Simulation summary

Calculations on a B substitutional on Al adjacent to a B substitutional on Al in AlN (charge +1, spin 1/2, about C1 symmetry, nucleus: Al with 4 N at 1.88 to 1.93 Å, 4.29 Å from the atom with the most spin) with r2SCAN on HSE06 geometries yield a ²⁷Al quadrupolar coupling constant of 2.20 MHz and an integrated spin magnetization in the atom's Voronoi volume of 0.012 electrons. Calculations on a Ga substitutional on Al adjacent to an Al vacancy in α-Al2O3 (charge -1, spin 1, about C1 symmetry, nucleus: Al with 6 O at 1.83 to 1.96 Å, 1.87 Å from the atom with the most spin) with r2SCAN on HSE06 geometries yield a ²⁷Al quadrupolar coupling constant of -1.77 MHz and an integrated spin magnetization in the atom's Voronoi volume of -0.007 electrons.